Crystal & Symmetry & Case & Method & Result \\
\hline
AsCaRh & P213 & at 4 GPa & SCAN & electronic density of states near the Fermi level (within about 0.4 eV) 0.299 states/eV per atom \\
Fe4CoCu3B4 & Amm2 & - & PBEsol & electronic density of states near the Fermi level (within about 0.4 eV) 0.573 states/eV per atom; DOS spin polarization near EF -27.72 %; highest spin magnetic moment among all atomic sites 1.934 μB \\
TaNb2MoC4 & P-1 & C2/m order & PBEsol & electronic density of states near the Fermi level (within about 0.4 eV) 0.370 states/eV per atom \\
MgPd2Zr & I4mm & - & r²SCAN & electronic density of states near the Fermi level (within about 0.4 eV) 0.609 states/eV per atom; energy per atom referenced to the P4/mmm atomic arrangement -1.555 meV/atom \\